Computed values

At the HSE06 on r2SCAN geometries level, an In atom (bonded to 4 O; to 5 O without the defect; 2.43 Å from the defect) at an O vacancy (charge +2; the missing O was bonded to 1 In and 1 Ga; nearest metals In at 2.4 Å, Ga at 2.5 Å, In at 3.0 Å, Ga at 3.3 Å and Zn at 3.3 Å) in amorphous InGaZnO4 of low density (4.75 g/cm³) (remark: such values missed their lab check, which had only other elements; a learned potential made the glass; includes a lasting rearrangement of the glass) shows a QCC C_Q for In-115 of 659 MHz.